Calculated properties

[r2SCAN, of the electrons alone, at long wavelengths] scheelite-type yttrium arsenate (space group I41/a): refractive index anisotropy (Δn) = 0.039, refractive index = 1.921
[HSE06, of the electrons alone, at long wavelengths] hexagonal HfK2Si3O9 (space group P63/m): refractive index anisotropy (Δn) = 0.032, refractive index = 1.607
[HSE06, on the structure from r2SCAN+U, of the electrons alone, at long wavelengths] pyrophanite (manganese(II) titanate) (space group R-3): refractive index anisotropy (Δn) = 0.175, refractive index = 2.248; vs lab value: size of the birefringence = 0.27 (pyrophanite, at 589 nm), refractive index = 2.21 (at 589 nm, least principal value)
[r2SCANh, of the electrons alone, at long wavelengths] NdAl3(BO3)4 (space group R32): refractive index anisotropy (Δn) = 0.071, refractive index = 1.746; vs lab value: refractive index = 1.72 (huntite, along c)
[r2SCAN, of the electrons alone, at long wavelengths] tetragonal ZnCa4O5 (space group I4): refractive index anisotropy (Δn) = 0.010, refractive index = 1.943
[r2SCANh, of the electrons alone, at long wavelengths] orthorhombic ordered Cd0.25Zn0.75S (space group Pmn21): refractive index anisotropy (Δn) = 0.023, refractive index = 2.272
[r2SCAN0, of the electrons alone, at long wavelengths] HfF4 (space group P42/m): refractive index anisotropy (Δn) = 0.001, refractive index = 1.557; vs lab value: HfF4 (C2/c): size of the birefringence = 0.04 (at 589 nm)
[HSE06, of the electrons alone, at long wavelengths] orthorhombic TiY2O5: refractive index anisotropy (Δn) = 0.027, refractive index = 1.965
[r2SCAN, of the electrons alone, at long wavelengths] YAlO3 (space group Pnma): refractive index anisotropy (Δn) = 0.032, refractive index = 1.961; vs lab value: size of the birefringence = 0.017 (single crystal, at 589 nm), refractive index = 1.938 (at 589 nm)
[r2SCANh, of the electrons alone, at long wavelengths] monoclinic erbium orthoborate (space group C2/c): refractive index anisotropy (Δn) = 0.014, refractive index = 1.798; vs lab value: ErBO3 (phase not stated): refractive index = 1.825 (at 589 nm, greatest principal value)
[r2SCAN, of the electrons alone, at long wavelengths] monoclinic digallium tritelluride (space group Cc): refractive index anisotropy (Δn) = 0.159, refractive index = 3.104
[r2SCAN, of the electrons alone, at long wavelengths] spinel magnesium scandium sulfide: refractive index anisotropy (Δn) = 0.000, refractive index = 2.396
[r2SCAN0, of the electrons alone, at long wavelengths] KY3F10 (space group Fm-3m): refractive index anisotropy (Δn) = 0.000, refractive index = 1.487; vs lab value: refractive index = 1.4856 (cubic, at 600 nm, 300 K)
[r2SCAN0, of the electrons alone, at long wavelengths] orthorhombic barium orthogermanate (space group Pnma): refractive index anisotropy (Δn) = 0.049, refractive index = 1.794; vs lab value: Ba2GeO4 (orthorhombic, Pnma): refractive index = 1.87 (at 589 nm, greatest principal value)
[HSE06, of the electrons alone, at long wavelengths] CrVO4-type indium(III) phosphate: refractive index anisotropy (Δn) = 0.023, refractive index = 1.710; vs lab value: refractive index = 1.618 (orthorhombic, middle principal value)
[HSE06, on the structure from r2SCAN, of the electrons alone, at long wavelengths] normal spinel manganese gallate: refractive index anisotropy (Δn) = 0.000, refractive index = 1.926
[r2SCAN, of the electrons alone, at long wavelengths] Li3Nb3TeO12 (space group R3): refractive index anisotropy (Δn) = 0.014, refractive index = 2.227
[r2SCAN, of the electrons alone, at long wavelengths] orthorhombic ordered Sr0.5Ca0.5F2 (space group Cmc21): refractive index anisotropy (Δn) = 0.012, refractive index = 1.463
[HSE06, on the structure from r2SCAN+U, of the electrons alone, at long wavelengths] triclinic V6Mg2Cu4O21 (space group P1): refractive index anisotropy (Δn) = 0.124, refractive index = 1.946
[HSEsol, of the electrons alone, at long wavelengths] stannite-type CdCu2SiTe4: refractive index anisotropy (Δn) = 0.049, refractive index = 3.030
[r2SCANh, of the electrons alone, at long wavelengths] Pb2PtO4 (space group Pbam): refractive index anisotropy (Δn) = 0.177, refractive index = 2.449
[PBE0, of the electrons alone, at long wavelengths] orthorhombic strontium zirconium oxide (space group Pnma): refractive index anisotropy (Δn) = 0.008, refractive index = 1.999
[r2SCAN, of the electrons alone, at long wavelengths] orthorhombic Ga6La4O15 (space group Ima2): refractive index anisotropy (Δn) = 0.038, refractive index = 1.961
[HSE06+D3, of the electrons alone, at long wavelengths] trigonal zirconium diselenide (space group P-3m1): refractive index anisotropy (Δn) = 0.759, refractive index = 3.300